{"formula": "wurtzite AlN", "sg": "P63mc", "case": "Hf on Al's site next to Sc on Al's site, charge 0, spin 1/2, about C1 symmetry, nucleus: N with 3 Al at 1.87 to 1.90 Å and 1 Hf at 2.09 Å, 4.88 Å from the atom with the most spin", "xc": "DD-PBE0 on HSE06 geometries", "¹⁴N isotropic hyperfine coupling constant [MHz]": 9.29, "¹⁴N dipolar HFCC A_dip (A∥ = A_iso + 2A_dip) [MHz]": 1.39, "quadrupolar coupling constant CQ for nitrogen-14 [MHz]": -0.92, "Voronoi spin population of the atom [electrons]": 0.030}
{"formula": "zinc-blende BN", "case": "(H_i + V_B) complex, charge -1, spin 1/2, about Cs symmetry, nucleus: N with 4 B at 1.56 to 1.58 Å, 2.43 Å from the atom with the most spin", "xc": "r2SCAN on HSE06 geometries", "remark": "in a test radical the isotropic part was over 25% off the all-electron value", "¹⁴N isotropic hyperfine coupling constant [MHz]": 7.67, "¹⁴N dipolar HFCC A_dip (A∥ = A_iso + 2A_dip) [MHz]": 2.60}
{"formula": "wurtzite GaN", "sg": "P63mc", "case": "Cd on Ga's site next to interstitial Ga, charge +1, spin 1/2, about Cs symmetry, nucleus: N with 3 Ga at 1.90 to 1.92 Å and 1 Cd at 2.21 Å, 2.73 Å from the atom with the most spin, mean of 2 alike", "xc": "r2SCAN on HSE06 geometries", "remark": "this charge is never the stable one; in a test radical the isotropic part was over 25% off the all-electron value", "¹⁴N isotropic hyperfine coupling constant [MHz]": 41.1, "¹⁴N dipolar HFCC A_dip (A∥ = A_iso + 2A_dip) [MHz]": 5.11}